Calculated properties

According to DFT-PBE, InScAl₂N₄ (Pmm2) has a theoretical Eg of 1.20 eV.
According to DFT-PBEsol, ZrTiNbN3 (P3m1) has an E_form of -1.67 eV per atom.
At the DFT-PBE level, CaCdNi₄O₈ (F4̄3m) (remark: doubtful: it includes the strain energy of another functional's geometry) shows an E_form of -1.07 eV per atom.
According to MACE-MPA-0 (machine-learned potential), In2GaAlO6 (Cm) (+2.25% shear strain between [100] and [010]) has an E(ε) − E(0) of 0.561 meV per atom and a shear stress of 0.743 GPa.
At the DFT-PBEsol level, InRuF4 (P-43m) shows a volume per atom of 19.5 A^3/atom.
According to DFT-r2SCAN, Li₂SbAsO₆ (R3̄) (ordered, space group R3̄, 100% unlike pairs) has a total-energy difference E − E(ordered R3) of 1.120 meV per atom.
According to PBEsol0, cubic PbTiO3 (Pm-3m) has a theoretical smallest direct gap of 3.494 eV.
At the DFT-PBE level, AgLiCu₂Te₂ (P3̄m1) shows an electronic density of states near the Fermi level (within about 0.2 eV) of 0.089 states/eV per atom.